Computed values

## NaLiPb<sub>2</sub>S<sub>3</sub> (Cm)
r²SCAN results
remark: doubtful: the cell and its end members may not have kept one structure
excess enthalpy over a mechanical mixture of C2/m Na<sub>2</sub>Pb<sub>2</sub>S<sub>3</sub> and C2/m Li<sub>2</sub>Pb<sub>2</sub>S<sub>3</sub>: 17.44 meV/atom